DFT results

Q: What does r2SCAN+rVV10 give for Au$_{2}$TlP in #122?
A: The atomic volume is 25.3 Å³ per atom.

Task: estimate the r²SCAN result for NbV2P in Cmcm.
Answer: atomic volume 14.0 Å³ per atom

Task: estimate the r²SCAN result for Co$_{5}$Al in #189.
Answer: atomic volume 11.1 Å³ per atom

Task: estimate the r2SCAN+rVV10 result for K2CdSeS in P21/m.
Answer: atomic volume 30.1 Å³ per atom

Q: What does r2SCAN+U give for CsMnPuCl$_{6}$ in #149?
A: The atomic volume is 35.6 Å³ per atom.

Q: What does r2SCAN+rVV10 give for Ba2AlPaS6 in Fm-3m?
A: The atomic volume is 24.5 Å³ per atom.

Task: estimate the r²SCAN result for Mg$_{4}$ZnIn$_{5}$ in #2.
Answer: atomic volume 22.2 Å³ per atom

Task: estimate the r²SCAN result for MnPd$_{2}$Au$_{2}$ in #12.
Answer: atomic volume 15.9 Å³ per atom